HfTcFeSb [F-43m] / DFT (r2SCAN) / electron DOS effective mass 13 m_0 / N<sub>C</sub> (300 K) 1.2e+21 cm^-3 / energy offset of the second conduction band from the first 0.00 eV / hole effective mass 0.35 m_0 / density-of-states mass m<sub>d</sub>* for holes 0.67 m_0 / effective density of states in the valence band at 300 K 1.4e+19 cm^-3
C<sub>16</sub>H<sub>16</sub>ClNO<sub>2</sub>S [P-1] / r2SCAN+rVV10 / cell volume per atom 9.7 Å3/atom
ZrNb<sub>3</sub>Rh<sub>6</sub> [P2<sub>1</sub>/m] / DFT (r2SCAN) / zz component of the Zr electric-field-gradient tensor in its principal axis system -2.26 ×10²¹ V/m² / asymmetry parameter of the electric field gradient at Zr 0.20 / magnitude of the Zr quadrupole coupling constant 9.62 MHz / position of the highest-frequency peak in the zirconium NQR spectrum 2.86 MHz
Mg6Ag5Sn [Immm] / DFT (r2SCAN) / lightness in the CIE L*a*b* color space 91 / CIELAB a* -1 / CIELAB yellow-blue coordinate b* 0.00 / CIELAB chroma 1
Mn6O11F [Cm] / r2SCAN+U / Bader partial charge averaged over Mn sites 2.04 e / Bader partial charge averaged over O sites -1.05 e / Bader partial charge averaged over F sites -0.72 e
gadolinium oxide (Gd<sub>2</sub>O<sub>3</sub>) [R-3c] / r2SCAN shifted to the HSE06 gap / static refractive index n(0) 1.99 / ε<sub>∞</sub> 3.94 / index of refraction at 589 nm 2.02 / optical anisotropy Δn in the long-wavelength limit 0.042 / birefringence Δn at 589 nm 0.044 / Abbe's number 40; vs expt.: Gd2O3 (cubic, Ia-3): refractive index = 1.96 (single crystal, at 589 nm, 298 K); Gd2O3 (phase not stated): electronic permittivity = 4.4 (from n squared)
Rb2Mg(H2P2O7)2·2H2O [P-1] / DFT (r2SCAN) / stiffness matrix element C<sub>24</sub> 2.9 GPa / stiffness matrix element C<sub>25</sub> 3.9 GPa / stiffness matrix element C<sub>26</sub> -3.2 GPa / stiffness matrix element C<sub>34</sub> 5.1 GPa / stiffness matrix element C<sub>35</sub> 5.2 GPa / stiffness matrix element C<sub>36</sub> 2.0 GPa
Sc<sub>2</sub>Pt<sub>4</sub>GaAl [P4/mmm] / DFT (r2SCAN) / formation energy -1.10 eV per atom
CsK<sub>4</sub>AgP<sub>2</sub> [P6<sub>3</sub>/mmc] / r2SCAN+rVV10 shifted to the HSE06 gap / static refractive index n(0) 2.39 / ε<sub>∞</sub> 5.71 / index of refraction at 589 nm 3.05 / optical anisotropy Δn in the long-wavelength limit 0.381 / birefringence Δn at 589 nm 0.875 / direct absorption edge (α = 1 μm⁻¹) 1.84 eV
sulfuric acid monohydrate ((H<sub>3</sub>O)HSO<sub>4</sub>) [P2<sub>1</sub>2<sub>1</sub>2<sub>1</sub>] / r2SCAN+rVV10 / formation energy -1.21 eV per atom
Fe<sub>2</sub>Ni<sub>6</sub>Pt [C2/m] / DFT (r2SCAN) / plasma energy ħω_p 5.29 eV / r.m.s. Fermi speed 3.81 ×10⁵ m/s / resistivity–mean free path product (ρλ) 10.3 ×10⁻¹⁶ Ω m² / minimum plasma frequency 5.11 eV / ω<sub>p</sub>,max 5.48 eV / ρλ along the most favorable axis 9.34 ×10⁻¹⁶ Ω m²
Ta2Ni9Sn [P4/mmm] / DFT (r2SCAN) / Ta 5d partial density of states at the Fermi level per eV per Ta atom 0.50 / Ni 3d partial density of states at the Fermi level per eV per Ni atom 0.35 / Sn 5s partial density of states at the Fermi level per eV per Sn atom 0.011 / Sn 5p partial density of states at the Fermi level per eV per Sn atom 0.55